DFT results

wurtzite gallium nitride, substitutional Ge impurity at the Ga site complexed with a substitutional Mn impurity at the Ga site, charge +1, spin 2, about C1 symmetry, nucleus: Ga with 4 N at 1.94 to 1.97 Å, 3.18 Å from the atom with the most spin by HSE06 (remark: the isotropic part lacks core polarization) → ⁶⁹Ga principal hyperfine coupling constant (smallest in magnitude) 16.2 MHz, ⁶⁹Ga principal hyperfine coupling constant (second largest in magnitude) 16.6 MHz, largest-magnitude principal value of the ⁶⁹Ga hyperfine tensor 20.2 MHz